Calculated properties

Within optB88-vdW, Ta<sub>6</sub>Mo<sub>2</sub>W<sub>3</sub>Co (Immm, no. 71) (remark: doubtful: it includes the strain energy of another functional's geometry) is found to have a ΔH<sub>mix</sub> relative to Ta<sub>6</sub>Mo<sub>5</sub>Co (Immm) and Ta<sub>6</sub>W<sub>5</sub>Co (Immm) of 4.586 meV per atom.